Computed values

When gaseous In(CH2Ph)Cl2 (name: (benzyl)dichloroindium) is calculated with G0W0@ωB97X-D3(BJ)//ωB97X-D3(BJ) (remark: not checked against measurements), the binding energy of occupied level 20 counted down from the HOMO, degenerate levels counted once is 23.8 eV, the binding energy of occupied level 21 counted down from the HOMO, degenerate levels counted once is 24.3 eV, the binding energy of occupied level 22 counted down from the HOMO, degenerate levels counted once is 25.4 eV, the binding energy of occupied level 23 counted down from the HOMO, degenerate levels counted once is 25.5 eV, the binding energy of occupied level 24 counted down from the HOMO, degenerate levels counted once is 25.7 eV and the binding energy of occupied level 25 counted down from the HOMO, degenerate levels counted once is 26.8 eV. When gaseous GaCl3(py) (name: trichloro(pyridine)gallium) is calculated with G0W0@ωB97X-D3(BJ)//ωB97X-D3(BJ) (remark: not checked against measurements), the binding energy of occupied level 20 counted down from the HOMO, degenerate levels counted once is 26.8 eV, the binding energy of occupied level 21 counted down from the HOMO, degenerate levels counted once is 26.8 eV, the binding energy of occupied level 22 counted down from the HOMO, degenerate levels counted once is 26.9 eV and the binding energy of occupied level 23 counted down from the HOMO, degenerate levels counted once is 30.9 eV. When gaseous ZnCl(acac) (name: (acetylacetonato)chlorozinc) is calculated with G0W0@ωB97X-D3(BJ)//ωB97X-D3(BJ) (remark: not checked against measurements), the binding energy of occupied level 20 counted down from the HOMO, degenerate levels counted once is 18.2 eV, the binding energy of occupied level 21 counted down from the HOMO, degenerate levels counted once is 18.8 eV, the binding energy of occupied level 22 counted down from the HOMO, degenerate levels counted once is 20.0 eV, the binding energy of occupied level 23 counted down from the HOMO, degenerate levels counted once is 23.1 eV, the binding energy of occupied level 24 counted down from the HOMO, degenerate levels counted once is 23.8 eV and the binding energy of occupied level 25 counted down from the HOMO, degenerate levels counted once is 24.5 eV.